When Y_Hf–V_O pair at the 180° (010) DW in polar o-phase HfO₂ (Pca2_1) (same sign of tetragonal distortion in both domains, no polar-layer offset, defect of charge +1 at fractional coordinates (0, 0, 0) and (-0.25, -0.25, 0.25) of the paraelectric parent, 3-coordinated oxygen site, wall area 53 Å² per defect) is calculated with HSE06 on r2SCAN+rVV10 geometries (remark: not checked against measurements; the wall slides freely from some places; uncorrected for its images' field, which can attract the wall), the binding energy to the wall (positive if they attract) is 1.126 eV.